| Compound | Symmetry | Theory | Result |
|---|---|---|---|
| C24H26N2O2Si2 | P-1 | r2SCAN+rVV10 | mean Bader charge (H) 0.03 e |
| LaY2Sb | Cmcm | r2SCAN+rVV10 | mean Bader charge (La) 0.70 e; mean Bader charge (Y) 0.76 e; mean Bader charge (Sb) -2.22 e |
| C30H32N2O2S2Si2 | P-1 | r2SCAN+rVV10 | mean Bader charge (H) 0.02 e |
| PaI2Br | Imm2 | r2SCAN+rVV10 | mean Bader charge (Pa) 1.86 e; mean Bader charge (I) -0.60 e; mean Bader charge (Br) -0.66 e |
| SrFe2In3 | Cmcm | DFT-r2SCAN | mean Bader charge (Sr) 1.36 e; mean Bader charge (Fe) -0.06 e; mean Bader charge (In) -0.41 e |
| CoPd2Ag | P4/mmm | DFT-r2SCAN | mean Bader charge (Co) 0.51 e; mean Bader charge (Pd) -0.30 e; mean Bader charge (Ag) 0.08 e |
| CrMnRuGe | I-4m2 | DFT-r2SCAN | mean Bader charge (Cr) 0.68 e; mean Bader charge (Mn) 0.52 e; mean Bader charge (Ru) -0.76 e; mean Bader charge (Ge) -0.44 e |
| CrFeRuGa | Imm2 | DFT-r2SCAN | mean Bader charge (Cr) 0.67 e; mean Bader charge (Fe) 0.18 e; mean Bader charge (Ru) -0.82 e; mean Bader charge (Ga) -0.04 e |
| LiCo6Ge6 | P6/mmm | DFT-r2SCAN | mean Bader charge (Co) -0.14 e; mean Bader charge (Ge) -0.01 e |
| RbUS2 | R-3m | r2SCAN+rVV10 | mean Bader charge (Rb) 0.79 e; mean Bader charge (U) 1.91 e; mean Bader charge (S) -1.35 e |
| CoPd12Pt3 | P4/mmm | DFT-r2SCAN | mean Bader charge (Co) 0.59 e; mean Bader charge (Pd) 0.01 e; mean Bader charge (Pt) -0.23 e |
| C9H6O | P212121 | r2SCAN+rVV10 | mean Bader charge (H) 0.09 e |
| La5Ag2Sb | I4/mcm | DFT-r2SCAN | mean Bader charge (La) 1.00 e; mean Bader charge (Ag) -1.55 e; mean Bader charge (Sb) -1.89 e |
| Rb4UNp3S8 | R-3m | r2SCAN+rVV10 | mean Bader charge (Rb) 0.79 e; mean Bader charge (U) 1.96 e; mean Bader charge (Np) 1.86 e; mean Bader charge (S) -1.34 e |
| titanium | R-3m | DFT-r2SCAN | mean Bader charge (Ti) 0.07 e |
| RaFeAsO | P4/nmm | DFT-r2SCAN | mean Bader charge (Ra) 1.52 e; mean Bader charge (Fe) 0.63 e; mean Bader charge (As) -0.89 e; mean Bader charge (O) -1.26 e |
| U3Pd3Sb4 | I-43d | DFT-r2SCAN | mean Bader charge (U) 1.62 e; mean Bader charge (Pd) -0.93 e; mean Bader charge (Sb) -0.52 e |
| Sr5Sn2Sb | I4/mcm | DFT-r2SCAN | mean Bader charge (Sr) 1.28 e; mean Bader charge (Sn) -1.93 e; mean Bader charge (Sb) -2.20 e |
| CaLa5 | P-62m | DFT-r2SCAN | mean Bader charge (Ca) 1.08 e; mean Bader charge (La) -0.22 e |
| Tl3Sc3NpSe8 | R-3m | r2SCAN+rVV10 | mean Bader charge (Tl) 0.59 e; mean Bader charge (Sc) 1.80 e; mean Bader charge (Np) 1.87 e; mean Bader charge (Se) -1.13 e |
| C16H12BrN3S | P-1 | r2SCAN+rVV10 | mean Bader charge (H) 0.03 e |
| Fr2AlF6 | Fm-3m | DFT-r2SCAN | mean Bader charge (Fr) 0.96 e; mean Bader charge (Al) 2.63 e; mean Bader charge (F) -0.76 e |
| La8FePd2 | C2/m | DFT-r2SCAN | mean Bader charge (La) 0.59 e; mean Bader charge (Fe) -1.52 e; mean Bader charge (Pd) -1.62 e |
| C16H12N4O2S | P-1 | r2SCAN+rVV10 | mean Bader charge (C) 0.16 e; mean Bader charge (H) 0.04 e |